First-principles data

[PBEsol] Pt2PdSi4 (R-3m, rhombohedral), point defect Ag_Pt, 1 in 8: energy of substitution = 2.56 eV
[HSE06] Pt4Cu2Al9 (P3m1, trigonal), point defect Ga_Al (site 6 of 9), 1 in 27: energy of substitution = 0.40 eV